DFT results

Cr2 Si2 Y1 [I4/mmm, tetragonal]
functional: r2SCAN meta-GGA
shear modulus: 70.6 GPa
Young's modulus: 172 GPa
Poisson ratio: 0.22
density: 4.88 g/cm³
hydrostatic bulk modulus: 100 GPa
universal anisotropy index: 0.46

Ca2 La3 Pd2 [C2/m, monoclinic]
functional: r2SCAN meta-GGA
shear modulus: 16.3 GPa
Young's modulus: 41.8 GPa
Poisson ratio: 0.29
density: 5.28 g/cm³
hydrostatic bulk modulus: 31.5 GPa
universal anisotropy index: 0.46

Mg1 Nb1 O6 Ta1 [P-31c, trigonal]
functional: r2SCAN meta-GGA
shear modulus: 69.7 GPa
Young's modulus: 179 GPa
Poisson ratio: 0.28
density: 6.25 g/cm³
hydrostatic bulk modulus: 125 GPa
universal anisotropy index: 0.77

Bi1 Ca2 O4 [Fd-3m, cubic]
functional: r2SCAN meta-GGA
shear modulus: 35.9 GPa
Young's modulus: 97.0 GPa
Poisson ratio: 0.35
density: 5.38 g/cm³
hydrostatic bulk modulus: 107 GPa
universal anisotropy index: 0.01

Ag1 Hg1 I2 [P-1, triclinic]
functional: r2SCAN+rVV10
shear modulus: 5.9 GPa
Young's modulus: 15.8 GPa
Poisson ratio: 0.35
density: 6.91 g/cm³
hydrostatic bulk modulus: 15.5 GPa
universal anisotropy index: 3.5

Ca1 O20 Ti11 [P-1, triclinic]
functional: r2SCAN+U
shear modulus: 70.5 GPa
Young's modulus: 182 GPa
Poisson ratio: 0.29
density: 4.13 g/cm³
hydrostatic bulk modulus: 143 GPa
universal anisotropy index: 0.41

Co1 Cu1 Pd6 [Fm-3m, cubic]
functional: r2SCAN meta-GGA
shear modulus: 52.8 GPa
Young's modulus: 144 GPa
Poisson ratio: 0.36
density: 11.1 g/cm³
hydrostatic bulk modulus: 175 GPa
universal anisotropy index: 1.3

TiAu5Zn4 [Pmmm]
functional: r2SCAN meta-GGA
shear modulus: 26.6 GPa
Young's modulus: 75.0 GPa
Poisson ratio: 0.41
density: 13.5 g/cm³
hydrostatic bulk modulus: 138 GPa
universal anisotropy index: 5.6